First-principles data

DD-PBE0 on HSE06 geometries run on 3C-SiC (F-43m), vacancy of Si next to interstitial H, 3C polytype, charge -1, spin 1, about C3v symmetry, nucleus: C with 4 Si at 1.87 to 1.91 Å, 2.97 Å from the atom with the most spin, mean of 3 alike finished: isotropic ¹³C hyperfine coupling constant = 5.10 MHz, b(¹³C) (where A∥ = a + 2b) = 1.43 MHz, N↑ − N↓ in the atom's Voronoi cell = 0.025 electrons
r2SCAN on HSE06 geometries run on diamond (C), lattice vacancy complexed with a lattice vacancy, charge 0, spin 1, about C2 symmetry, nucleus: C with 4 C at 1.54 to 1.55 Å, 2.43 Å from the atom with the most spin, mean of 2 alike (remark: the ground state is unsure; may be spin-contaminated; in a test radical the isotropic part was over 25% off the all-electron value) finished: isotropic ¹³C hyperfine coupling constant = 16.1 MHz, b(¹³C) (where A∥ = a + 2b) = 2.19 MHz